DFT results

In the lab, unstrained MgS (rock salt, Fm-3m) shows a static permittivity of 11. magnesium monosulfide (MgS) [P3m1] (+1% equibiaxial strain in (0001)) was studied in PBE, where its total (electronic + ionic) dielectric constant equals 7.
Pb$_{4}$MgSe$_{3}$Te$_{2}$ [R3m] was studied in PBE, where its ρ$_{calc}$ equals 7.388 g/cm^3, its average nearest-neighbor distance equals 3.080 Å, its a equals 4.389 Å, its cell parameter along the c axis equals 54.38 Å and its average of the 6 shortest interatomic distances from the Mg site equals 2.899 Å.
Within revPBE, HfZrN$_{2}$F$_{2}$ [P-4m2] is found to have a mean atomic volume of 12 Å^3/atom.
A two-dimensional structure of germanium(II) selenide (GeSe) (biaxial in-plane strain ε = +2%) was studied in PBEsol, where its ionization potential equals 4.6 eV.